Calculated properties

Ta2CoAl3 (P63/mmc)
functional: PET-OMat-S (machine-learned potential)
elastic stiffness coefficient c44: 119.8 GPa
ν (Hill average): 0.226
longitudinal wave velocity of the polycrystalline aggregate: 5.733 km s⁻¹
isotropic aggregate VS: 3.410 km s⁻¹
Debye temperature from elastic constants: 458.5 K

TiMo5Ge2 (P-4m2), neutral molybdenum-site vacancy (next to 4 Ge, 8 Mo and 2 Ti), 32-atom host supercell
functional: r²SCAN
mean outward NN displacement Δr around the defect: -0.017 Å
max. displacement of host atoms: 0.147 Å